Bi3HfTiTa11O36 [P1] | r²SCANh | volume 13 Å³ per atom
(101)-oriented La$_2$MoO$_6$ surface [I$\bar{4}$2m] | band alignment (HSE06, as a correction to r²SCAN) (remark: about 0.5 eV less on a face of like energy) | barrier for electrons from GaN by HSE06 1.66 eV